Simulation summary

Task: estimate the DFT (r2SCAN) result for monoclinic CdMg₄Te₆Zn (#8).
Answer: average distance d_avg from Zn to the 4 nearest atoms 2.691 Å and average distance d_avg from Mg to the 4 nearest atoms 2.793 Å

Q: What does DFT-PBEsol give for monoclinic ordered Cd₀.₅Zn₀.₁₂₅Hg₀.₃₇₅Se₀.₅Te₀.₅ (#8)?
A: The average distance d_avg from Zn to the 4 nearest atoms is 2.529 Å and the average distance d_avg from Hg to the 4 nearest atoms is 2.717 Å.